{"formula": "KPdH4", "sg": "#63", "xc": "r²SCAN+rVV10", "mass per unit volume [g cm⁻³]": 3.14, "E_coh [eV atom⁻¹]": 2.59, "D(EF) [per eV per atom]": 0.044}
{"formula": "LaAu", "sg": "#62", "xc": "r2SCAN meta-GGA", "mass per unit volume [g cm⁻³]": 10.10, "E_coh [eV atom⁻¹]": 4.57, "D(EF) [per eV per atom]": 0.72}